crystal; symmetry; theory; mean atomic volume [Å³/atom]
Co4NiPt2Cu5; Pmm2; PET-OMat-S (machine-learned potential); 12.2